* YLa2As3 (I4/mmm, No. 139): r2SCAN+rVV10 elastic stiffness C11 134 GPa, elastic stiffness C12 63.5 GPa, elastic stiffness C13 25.0 GPa, elastic stiffness C33 175 GPa, elastic stiffness C44 35.4 GPa, elastic stiffness C66 73.7 GPa
* La2RhBi4 (P-4m2): r2SCAN+rVV10 minimum rhodium–bismuth bond distance d_min 2.67 Å, minimum lanthanum–rhodium bond distance d_min 3.23 Å, dNN(Bi–Bi) 3.27 Å